Computed values

With RPBE ΔSCF on r²SCAN+rVV10 geometries, we obtain for a surface Ti atom (bonded to 5 N and H; 0.1 Å below the adsorbate-free surface's top heavy atom) beside the adsorbed product of the step Si2H6 → SiH3* + SiH3* on bare TiN(100) (coverage 0.86 per nm²) (remark: its lab check passed, but had no case like this; the product may have lower forms) a core-level Ti 2p3/2 binding-energy shift (relative to the substrate's own line) of -0.05 eV.

Calculations on the band of the Mo-O stretch of O bonded to Mo (one mode per cell) at the reacting site after the step MoO2Cl2 → MoO2Cl* + Cl* on clean Ge(100)-p(2×2) with buckled dimers (1.3 nm² cell) with GGA-PBEsol (remark: not checked against measurements; the product may have lower forms) yield an infrared intensity (per cell, field normal to the surface) of 0.7 km/mol.

With HSE06-D3(BJ)//r²SCAN+rVV10, we obtain for the reaction C2H2(g) → C2H2* (addition to dangling bonds; one C atom bonds to the bare site) at a bare C atom on otherwise H-covered diamond(001)-2×1 (a neighbouring C bears H, 1.01 nm² cell) (remark: r2SCAN+rVV10 missed its lab check on barriers) an activation barrier (from the adsorbed state) of 0.28 eV, a transition-state energy (relative to the separated reactants) of 0.03 eV and a reverse barrier of 1.59 eV.

Calculations on the reaction Al(N(CH3)2)3* + CuCl* → Al(N(CH3)2)3Cl* + Cu* on Al/Cu-terminated θ-CuAl2(101) with RPBE//rev-vdW-DF2 (remark: the surface itself rearranges) yield an activation barrier from the separately adsorbed reactants of 1.26 eV.

With TASK on r²SCAN geometries, we obtain for the F-43m phase of AlAs with C-for-As substitution at 6.25% of the As positions (doping level 1.4×10²¹ cm⁻³) (periodic array of neutral dopants, at the undoped r2SCAN lattice, no spin-orbit coupling) (remark: not checked against measurements) a Fermi level below the valence band edge (undoped host with as many holes in rigid bands) of 0.232 eV and a density of states at the Fermi level (undoped host with as many holes in rigid bands) of 8.8e+21 per eV per cm³.

Calculations on an O atom (bonded to 1 In, 2 Ga and 1 Zn; 3.33 Å from the defect) at an O vacancy with one H 4.2 Å away (charge -1; as H on metal; the missing O was bonded to 2 In, 1 Ga and 1 Zn; the metals nearest to the vacant site are In at 1.6 Å, In at 2.0 Å, Zn at 2.2 Å, Ga at 3.3 Å and Ga at 3.4 Å) in non-crystalline InGaZnO4 with LAK on r²SCAN geometries (remark: such values missed their lab check; a learned potential made the glass; metals trap two of the electrons, and in HSE06 such forms are almost never as stable as charge +1) yield a quadrupole coupling C_Q of ¹⁷O of 3.02 MHz.

With optB88-vdW//rev-vdW-DF2, we obtain for dissociation of adsorbed SiH3Cl into SiH3* and Cl* on the Ru/Si-terminated (110) surface of CsCl-type RuSi at an extra Si precoverage of 14.4 nm⁻² (0.97 nm² cell) (remark: not checked against measurements; the surface itself rearranges) a reaction energy (each species adsorbed separately) of -0.65 eV.

With LAK on r²SCAN geometries, we obtain for an O atom (bonded to 2 Ga and 1 Zn; 2.69 Å from the defect) at interstitial H (charge +1; as a hydroxyl; nearest metals Zn at 2.5 Å, In at 2.7 Å, In at 2.8 Å, In at 2.8 Å and In at 3.4 Å) in amorphous phase of In-Ga-Zn-O with 10:1:1 cation stoichiometry (remark: such values missed their lab check; a learned potential made the glass) a quadrupole coupling C_Q of ¹⁷O of 3.38 MHz.

With rev-vdW-DF2, we obtain for the band of the Ge-H stretch of GeH bonded to Ge and two Si (one mode per cell) at the reacting site before the step CH3* + H* → CH4(g) (at two bonded surface atoms (Ge-CH3 and Ge-H)) on Si(110) with adsorbed H covering the rest of the surface (1.3 nm² cell) a harmonic wavenumber of 1966 cm-1.

Calculations on the polar Pca2₁ phase of HfO2 with 3.12 cat.% Ba and 3.12 cat.% Mo (stress-free, one quasi-random Hf30BaMoO64 cell, single domain, axis 1 the long one and 3 along the polarization as counted from fluorite) with GGA-PBEsol (remark: not checked against measurements; functionals disagree widely) yield a piezoelectric constant d33,f of a clamped film (along c) of -4.60 pm/V.

With r²SCAN molecular dynamics, we obtain for the recoil ejection of Cl from the surface of OH-terminated a-Al2O3, reconstructed, then dosed with HCl at 3.6 nm⁻² (kick along the outward normal to the Cl atom, which has no covalent bonds to the surface and is outermost, 1.11 nm² cell at 0 K) (remark: not checked against measurements; it's an ion on the surface but leaves neutral, so this includes moving an electron; a learned potential made the glass) a threshold recoil energy of 6.64 eV and a ratio of the threshold recoil energy to the frozen-atom removal energy of 1.21.

With r²SCAN, we obtain for N substituting for Si close to the interface of SiO2 with the polar 4H-SiC surfaces (0.6 Å into the 4H-SiC from interface 2, the C face, (000-1), of 4H-SiC against SiO2, at a site bonded to 4 C, Fermi level at the VBM of 4H-SiC, against N2 molecules and Si) (remark: one site in one model; includes a wider rearrangement of the stack; not checked against measurements) a formation energy (charge +3) of 3.86 eV, a formation energy (charge +1) of 0.94 eV, a formation energy (charge 0) of 2.41 eV, a formation energy (charge -1) of 4.52 eV, a formation energy (charge -2) of 8.32 eV and a formation energy (charge -3) of 11.98 eV.

With LC-ωPBE-D3(BJ)/SMD//B3LYP-D4, we obtain for the aqueous cleavage of the Si-As bond of SiF3-AsH2 (a cluster model of arsenic-doped silicon) by water (3 further explicit waters, in pure water, associative path) (remark: this method missed its lab check) a Gibbs energy barrier at 25 °C (largest rise from the reactants or any minimum reached first) of 41.4 kJ/mol and a log10 of the Eyring rate per bond in s⁻¹ (25 °C, in pure water) of 5.5.

With HSE, we obtain for La on Hf's site next to Zr on Hf's site in HfO2 (Pca21) (charge 0, spin 1/2, about C1 symmetry, nucleus: La with 8 O at 2.29 to 2.97 Å, part of the defect, 2.32 Å from the atom with the most spin) (remark: a lower, rearranged state exists; the electron may be partly the host's own; the isotropic part lacks core polarization) an isotropic ¹³⁹La hyperfine coupling a of 120 MHz and an axial ¹³⁹La hyperfine coupling b (A∥ = a + 2b) of 50.3 MHz.

With r²SCAN on HSE06 geometries, we obtain for a complex of a tin dopant on a gallium site and a nitrogen dopant on an oxygen site in monoclinic Ga2O3 (charge +1, spin 1/2, on the Ga site with 6 O at a mean 2.00 Å and the O site with 3 Ga at a mean 1.87 Å, about Cs symmetry, nucleus: O with 3 Ga at 1.85 to 1.98 Å, 2.66 Å from the atom with the most spin) a quadrupole coupling eQVzz/h of ¹⁷O of 4.91 MHz and a net spin on the atom (in its Voronoi cell) of 0.070 electrons.

With HISS, we obtain for a-In-Ti-O (In:Ti = 5:1) containing an H_i defect (remark: a learned potential made the glass; not checked against measurements) a standard deviation over sites of the lowest single-hop barrier (charge +1, the proton moves to another O) of 0.33 eV.

With r²SCAN, we obtain for polar Pca2₁ HfO2 containing Sc on 6.25% of cation sites together with compensating O-site vacancies on 1.56% of O sites ((111) film at -2% biaxial strain, one quasi-random Hf30Sc2O63 cell, uniform polarization reversal through the tetragonal structure) (remark: the same calculation in r2SCAN+rVV10 missed its lab check; the tetragonal structure is no minimum here, so the path may pass by others; real films switch at far lower fields) an intrinsic coercive field from the path's steepest slope (forward) of 13.6 MV/cm and an intrinsic coercive field from the path's steepest slope (backward) of 11.6 MV/cm.

With PW6B95-D3(BJ)//ωB97X-D3(BJ), we obtain for the ligand redistribution WF6(g) + In(CH3)3(g) → W(CH3)F5(g) + In(CH3)2F(g) (remark: not checked against measurements) a reaction enthalpy at 298 K of 48.2 kJ/mol.

With ωB97M-V/SMD//B3LYP-D4, we obtain for Sc-N bond breaking by HF(aq) plus H3O⁺(aq) in ScN modeled as a ScCl2(H2O)-NHSc(OH)2(H2O) cluster (3 further explicit waters, etchant at 1 mol/L, its parts already together, a path on which the metal first binds the new group) (remark: this method missed its lab check; no saddle was found, so a constrained structure stands in for it; a structure keeps a stray imaginary mode; includes the metal's uptake of water; the metal may hold too few waters; forms with a further bridge, which can be much lower, were left out) a Gibbs energy of the second transition state relative to the separated reactants (Sc-N breaks, 25 °C) of -141.0 kJ/mol.

Calculations on a complex of an aluminum dopant on a silicon site and an aluminum dopant on a silicon site in hafnon (HfSiO4) (charge -1, spin 1/2, about Cs symmetry, nucleus: Si with 4 O at 1.62 to 1.63 Å, 3.95 Å from the atom with the most spin) with r²SCAN on HSE06 geometries (remark: this charge is never the stable one) yield a net spin on the atom (in its Voronoi cell) of 0.000 electrons.

Calculations on gaseous OsMe4 (name: tetramethylosmium) with G0W0@ωB97X-D3(BJ)//ωB97X-D3(BJ) (remark: not checked against measurements) yield a binding energy of occupied level 1 (counted from the highest, with levels of like energy grouped) of 7.2 eV, a binding energy of occupied level 2 (counted from the highest, with levels of like energy grouped) of 10.8 eV, a binding energy of occupied level 3 (counted from the highest, with levels of like energy grouped) of 11.5 eV, a binding energy of occupied level 4 (counted from the highest, with levels of like energy grouped) of 13.5 eV, a binding energy of occupied level 5 (counted from the highest, with levels of like energy grouped) of 14.1 eV and a binding energy of occupied level 6 (counted from the highest, with levels of like energy grouped) of 21.7 eV.

With r²SCAN molecular dynamics, we obtain for the recoil ejection of N from the surface of initially bare Cu(110), then modified (added N: 16.7 per nm²) (kick along the outward normal to the N atom, which has 4 N-Cu bonds to the surface and lies 0.05 Å below the highest atom, 0.72 nm² cell at 0 K) (remark: not checked against measurements) an outward kinetic energy left to the N once it has escaped (estimated after a recoil of 6.146 eV) of 0.04 eV and an outward kinetic energy left to the N once it has escaped (estimated after a recoil of 8.181 eV) of 2.34 eV.

Calculations on phosphorus on the indium site near the Al2O3/InP(001) interface (In-terminated InP) (3.0 Å into the InP from interface 1, the upper cation-terminated (001) face of InP against Al2O3, at a site bonded to 4 P) with TASK (remark: one site in one model; a metastable level in HSE06; includes a wider rearrangement of the stack; the same calculation in HSE06 missed its lab check) yield a transition level above valence band of InP (+2/+1) of 0.57 eV.

Calculations on the dissociation of adsorbed SiBr3CH3 into adsorbed SiBr2CH3 and adsorbed Br on the Si-terminated (021) surface of ZrSi2 (c < a < b setting) with RPBE//rev-vdW-DF2 (remark: not checked against measurements) yield a reaction energy (each species adsorbed separately) of -1.25 eV.

With TASK on r²SCAN geometries, we obtain for MgZnO2:Si (space group Pmc2₁) with Si substituting 12.5% of Mg, [Si_Mg] = 2.6×10²¹ cm⁻³ (ordered alloy, periodic array of neutral dopants, at the undoped r2SCAN lattice, no spin-orbit coupling) (remark: not checked against measurements; the Fermi level is uncertain) a Fermi level above the conduction band edge of 2.010 eV.

With HSE, we obtain for a complex of a nitrogen dopant on an oxygen site and a germanium dopant on a lanthanum site in A-La2O3 (charge +1, spin 1/2, on the O site with 4 La at a mean 2.39 Å, about C1 symmetry, nucleus: N with 1 Ge at 1.83 Å and 4 La at 2.61 to 3.26 Å, part of the defect and with the most spin) (remark: this charge is never the stable one) an isotropic ¹⁴N hyperfine coupling a of 23.7 MHz, an axial ¹⁴N hyperfine coupling b (A∥ = a + 2b) of 36.4 MHz, a net spin on the atom (in its Voronoi cell) of 0.831 electrons, a net s spin on the atom (in its PAW sphere) of 0.019 electrons and a net p spin on the atom (in its PAW sphere) of 0.518 electrons.

With transition-state theory on rev-vdW-DF2//r²SCAN+rVV10, we obtain for the reaction O-AlMe(OiPr)* + NH2 → O-Al(OiPr)(CH2)* + NH3 (hydrogen abstraction by a radical; following O-H* + AlMe2(OiPr) → O-AlMe(OiPr)* + CH4; the grafted Al is bonded to one O and one OH of the surface) on α-cristobalite SiO2(101) with 4.9 single silanols per nm² (1.63 nm² cell) (remark: not checked against measurements; a higher saddle may lie on the way; a lower path may exist; depends by tenths of an eV on whether the radical is hydrogen-bonded; depends on whether the radical takes a hydrogen bond) a log10 of the rate constant of crossing the barrier in s⁻¹ (from the adsorbed state, 100 °C) of 5.4 and a log10 of the rate constant of crossing the barrier in s⁻¹ (from the adsorbed state, 200 °C) of 7.2.

With r²SCAN, we obtain for vanadium (V, which isn't a vacancy) on Y's site in cubic Y2O3 (Ia-3) (on the Y site with 6 O neighbours at a mean 2.28 Å, net spin 2 μB at charge 0 and 3 μB at charge -1) (remark: the host also self-traps holes; such barriers missed their lab check, and real ones can be far lower) a Marcus capture barrier (hole capture at charge -1) of 1.15 eV.

With r²SCAN+rVV10, we obtain for the reaction Al(tfac)2* + F* → Al vacancy + AlF(tfac)2(g) (tfac = trifluoroacetylacetonate) at a top Al atom (originally bonded to 6 F) on (01-12) surface of α-AlF3 at its hexacoordinate site (1.92 nm² cell) (remark: not checked against measurements; a state may be metastable) a desorption energy of the etch product of 6.15 eV.

Calculations on an ordered monolayer of the thiol C6H6S (R-SH → RS* + ½ H2, R = phenyl) on clean Ru(0001) (3.97 molecules per nm², 2 per cell) with rev-vdW-DF2 (remark: a ring has leant over, and binds through its carbons) yield a mean number of bonds to the surface of 5.5 per molecule and a mean bond length from the molecule's C to the surface's Ru of 2.42 Å.

Calculations on gaseous B(CH2tBu)Cl2 (name: dichloro(neopentyl)borane) with binary-encounter-Bethe (BEB) theory on Hartree-Fock orbitals with an ωB97M-V threshold (remark: this method missed its lab check) yield a peak total electron-impact ionization cross section of 20.4 Å².

With rev-vdW-DF2//r²SCAN+rVV10, we obtain for the reaction O2 → O* + O* (dissociative adsorption) on clean Ta(110) (1.23 nm² cell) (remark: not checked against measurements) a reaction energy (from the separated reactants to the product) of -10.13 eV.